DFT results

Task: estimate the optB86b-vdW result for TaNbTe2S2 (P-3m1, no. 164).
Answer: magnetic moment 0.00 μB/atom

Task: estimate the r2SCAN result for the MnFeB(311) surface (Fmmm, no. 69).
Answer: surface energy 2.33 J/m2

Q: What does RPBE give for the Tb3Pd3Ga8(100) surface (Imm2, no. 44)?
A: The adsorption energy of H by RPBE is -0.24 eV.

Q: What does r2SCAN give for Ca2Y2HfCO2N2 (R3m)?
A: The surface energy of the lowest termination of the easiest face is 1.82 J/m² and the work function of the lowest termination of the easiest face is 2.83 eV.